A neutral Ge vacancy in La2Zn6Ge3 (P-62m) (Ge-rich) was studied in r2SCAN (remark: ends as Zn on Ge's site, 4.9 Å from a vacancy of Zn), where its defect formation energy equals 1.40 eV.
A neutral Y vacancy in SrYSi4N7 (P63mc) (Y-rich) was studied in r2SCAN (remark: ends as Sr on Y's site beside a vacancy of Sr), where its defect formation energy equals 11.39 eV.
Within r2SCAN, neutral v(Ge) in MnGaGe (#129) (Ge-rich) (remark: ends as Ga on Ge's site beside a vacancy of Ga) is found to have a defect formation energy of 0.96 eV.
Within r2SCAN, neutral v(Pt) in ZnPtF6 (#148) (Pt-rich) (remark: ends as Zn on Pt's site beside a vacancy of Zn) is found to have a defect formation energy of 8.19 eV.
Within r2SCAN, neutral v(Se) in P2Se2O9 (#9) (site 4a at 0.03 0.46 0.04, Se-rich) is found to have a defect formation energy of 4.60 eV.
Within r2SCAN, neutral v(Sn) in MgSn(BO3)2 (#148) (Sn-rich) is found to have a defect formation energy of 12.44 eV.
Neutral v(Hf) in Hf4TiN4 (#87) (Hf-rich) was studied in r2SCAN (remark: ends as Ti on Hf's site, 4.5 Å from a vacancy of Ti), where its defect formation energy equals 2.20 eV.
Neutral v(Al) in CuAl2Si2O7F2 (#62) (Al-rich) was studied in r2SCAN (remark: ends as Cu on Al's site beside a vacancy of Cu), where its defect formation energy equals 13.04 eV.